Calculated properties

compound	space group	system	method	cleavage energy [J/m²]
MoSTe	R3m	freestanding sheet, layer number N = 1	PBE+D3(BJ)	0.69